rhombohedral Ga2Ni3O8Sb (R-3m) by r2SCAN -> bulk modulus B 188 GPa
half-Heusler TiPdSn (F-43m) by r2SCAN -> bulk modulus B 132 GPa
rhombohedral C3GaInTi5 (R3m) by PBEsol -> bulk modulus B 158 GPa
rhombohedral HfNiO3 (R3c) by r2SCAN+U -> bulk modulus B 193 GPa
hexagonal Ir2Si3 (P63/mmc) by r2SCAN -> bulk modulus B 210 GPa
triclinic CoHf3O16TaTi3 (P1) by r2SCAN+rVV10 -> bulk modulus B 207 GPa
triclinic Mo2RuTe4 (P-1) by r2SCAN+rVV10 -> bulk modulus B 47 GPa
trigonal LaO6SbSi (P312) by r2SCAN -> bulk modulus B 165 GPa
monoclinic CuGaO6Pt2 (C2/m) by r2SCAN+U -> bulk modulus B 79 GPa
double perovskite BiCl6Cs2Na by r2SCAN+rVV10 -> bulk modulus B 24 GPa
rhombohedral MnNi2S3 (R3m) by r2SCAN -> bulk modulus B 100 GPa
rhombohedral CuO4VZn (R-3) by r2SCAN+U -> bulk modulus B 95 GPa
trigonal BeC2SiW (P3m1) by r2SCAN -> bulk modulus B 208 GPa
BaCu14O8 (C2/c) by r2SCAN+U -> bulk modulus B 66 GPa
orthorhombic Cd2Cs4GeSiTe8 (Pca21) by r2SCAN+rVV10 -> bulk modulus B 18 GPa
cubic Ru2SbY (Fm-3m) by r2SCAN -> bulk modulus B 171 GPa
tetragonal BaF3LaO (P4/nmm) by r2SCAN -> bulk modulus B 86 GPa
monoclinic Cl6InPrRb2 (P21/c) by r2SCAN+rVV10 -> bulk modulus B 17 GPa
orthorhombic GeLiNbO5 (Pnma) by r2SCAN+rVV10 -> bulk modulus B 109 GPa
monoclinic KNbSe2 (P21/m) by r2SCAN+rVV10 -> bulk modulus B 60 GPa
Bi2TeS2 (R3m) by r2SCAN -> bulk modulus B 25 GPa
triclinic CoCr3O12Rh (P-1) by r2SCAN+U -> bulk modulus B 30 GPa
KPdSe2 (R-3m) by r2SCAN -> bulk modulus B 29 GPa
monoclinic Cu3O4Ti (P2/m) by r2SCAN+U -> bulk modulus B 145 GPa